Simulation summary

crystal & space group & functional & result \\
\hline
AgCu$_{3}$Mn$_{4}$O$_{12}$ & No. 204 & r²SCAN+U & unscreened plasma energy of free electrons 1.49 eV; lowest plasmon 0.51 eV; width of clear window above plasmon 0.00 eV; sunlight absorbed by an opaque piece 70 %; daylight through a 10 nm film 51 %; mean interband ε2 from 800 to 2500 nm 3.4 \\
Tm$_{3}$PbC & No. 221 & r²SCAN & permittivity at 633 nm (ε1) 8.8; permittivity at 633 nm (ε2) 17 \\
Rh$_{2}$GeSb & No. 26 & r²SCAN & field gradient Vzz (Ge) 12.8 ×10²¹ V/m²; field gradient's asymmetry (Ge) 0.57; quadrupole coupling size (Ge) 60.5 MHz; highest NQR line (Ge) 9.81 MHz; field gradient Vzz (Sb) -10.8 ×10²¹ V/m²; field gradient's asymmetry (Sb) 0.77 \\
La$_{2}$Fe & No. 62 & r²SCAN & mean Bader basin volume (La) 27.5 Å³; mean Bader basin volume (Fe) 29.5 Å³ \\